DFT results

formula & space group & system & theory & remark & result \\
\hline
CaCd4Te5 & P3m1 & - & GGA-PBEsol & - & formation energy from the elements -0.56 eV atom⁻¹ \\
Zr-Tc-In compound Zr₂TcIn & Fm3̄m & - & r²SCAN & - & shear modulus G 39 GPa; Young's modulus 106 GPa \\
CuMn₃₁N₃₂ (copper manganese nitride) & I4/mmm & - & r²SCAN & - & volume 9.2 Å³ per atom \\
Ba₂O₂F₂ & Cmce & - & HSE & - & magnetic moment per atom 0.00 Bohr magnetons per atom \\
Mn₅PdS₈ (manganese palladium sulfide) & F4̄3m & - & r²SCAN & - & highest magnetic moment on any atom 3.96 Bohr magnetons; net magnetization 0.41 T; abs((N_↑ − N_↓)/(N_↑ + N_↓)) at EF 91 %; magnetic energy difference ΔE = E_other − EFM (lowest-energy other order) -25 meV per magnetic atom \\
beta-Mg₂₄Y₅ & - & - & r²SCAN & - & magnetic moment per atom 0.00 Bohr magnetons per atom \\
Sm-Cu-Sn compound Sm₃Cu₄Sn₄ & Immm & - & r²SCAN & 4f moments left out & magnetic moment per atom 0.00 Bohr magnetons per atom \\
Pd-Cu compound Pd₂Cu₅ & Cmmm & - & r²SCAN+rVV10 & - & surface energy γ of the lowest-energy face in its most stable termination 1.84 J m-2; Φ (lowest-energy face, lowest-energy termination) 4.94 eV \\
Y₆Bi₁₇TiO₃₆ (yttrium bismuth titanium oxide) & P1 & - & r²SCAN & - & bulk modulus B 49 GPa \\
NiAs-type titanium monoantimonide & P6₃/mmc & - & GGA-PBEsol & - & magnetic moment per atom 0.00 Bohr magnetons per atom \\
Hf-Pt compound HfPt₈ & I4/mmm & (301) slab & r²SCAN & - & work function 5.29 eV \\
Sr2LuNbO6 & P21/c & - & r²SCAN & - & r2SCAN high-frequency relative permittivity 4.33 \\